Computed values

BrO4Y3 (space group #63) by DFT-r2SCAN -> modulus of elasticity in shear 40 GPa, elastic modulus (E) 107 GPa
Pb31OsSe32 (space group Fmm2) by r2SCAN+rVV10 -> modulus of elasticity in shear 26 GPa, elastic modulus (E) 67 GPa
CoScTe (space group F-43m) by r2SCAN+rVV10 -> modulus of elasticity in shear 76 GPa, elastic modulus (E) 190 GPa
Pr2CuAg (space group P4/mmm) by DFT-r2SCAN -> modulus of elasticity in shear 22 GPa, elastic modulus (E) 58 GPa
Ag2Br6Os (space group #148) by r2SCAN+rVV10 -> modulus of elasticity in shear 9 GPa, elastic modulus (E) 25 GPa
BaCa2RuO5 (space group Immm) by DFT-r2SCAN -> modulus of elasticity in shear 70 GPa, elastic modulus (E) 178 GPa
MoZn3 (space group #139) by DFT-r2SCAN -> modulus of elasticity in shear 39 GPa, elastic modulus (E) 107 GPa
Cs2FeO4 (space group #62) by DFT-r2SCAN -> modulus of elasticity in shear 12 GPa, elastic modulus (E) 32 GPa
O9ScTa3 (space group #15) by r2SCAN+rVV10 -> modulus of elasticity in shear 19 GPa, elastic modulus (E) 48 GPa
La7Mo7O30 (space group #148) by r2SCAN+rVV10 -> modulus of elasticity in shear 59 GPa, elastic modulus (E) 154 GPa
Ta4W (space group #87) by DFT-r2SCAN -> modulus of elasticity in shear 75 GPa, elastic modulus (E) 202 GPa; vs observed: Ta0.8W0.2 (alloy, Im-3m): Young's modulus = 269 GPa (polycrystal, powder metallurgy, read from smoothed curve)
SnC6P2H18Cl4 (space group #14) by DFT-r2SCAN -> modulus of elasticity in shear 4 GPa, elastic modulus (E) 9 GPa
Li2O3V (space group #63) by r2SCAN+U -> modulus of elasticity in shear 52 GPa, elastic modulus (E) 131 GPa
InNi4Zr (space group #216) by DFT-PBEsol -> modulus of elasticity in shear 75 GPa, elastic modulus (E) 198 GPa
La4AsTe7 (space group P-4m2) by r2SCAN+rVV10 -> modulus of elasticity in shear 32 GPa, elastic modulus (E) 81 GPa
BeS5Zn4 (space group #119) by DFT-r2SCAN -> modulus of elasticity in shear 40 GPa, elastic modulus (E) 103 GPa
Cr5W3 (space group #38) by DFT-PBEsol -> modulus of elasticity in shear 130 GPa, elastic modulus (E) 339 GPa
K4BaI6 (space group R-3c) by r2SCAN+rVV10 -> modulus of elasticity in shear 4 GPa, elastic modulus (E) 11 GPa
Hf3SnC (space group Cmcm) by DFT-PBEsol -> modulus of elasticity in shear 83 GPa, elastic modulus (E) 210 GPa
RuSn (space group #198) by DFT-r2SCAN -> modulus of elasticity in shear 82 GPa, elastic modulus (E) 211 GPa
antiperovskite Ba3OSn (space group #221) by r2SCAN+rVV10 -> modulus of elasticity in shear 29 GPa, elastic modulus (E) 71 GPa
AlFe5Si4 (space group #123) by DFT-r2SCAN -> modulus of elasticity in shear 157 GPa, elastic modulus (E) 391 GPa
MgAg3Au2 (space group R32) by DFT-r2SCAN -> modulus of elasticity in shear 31 GPa, elastic modulus (E) 84 GPa
Ba3BiO6 (space group #14) by DFT-r2SCAN -> modulus of elasticity in shear 27 GPa, elastic modulus (E) 73 GPa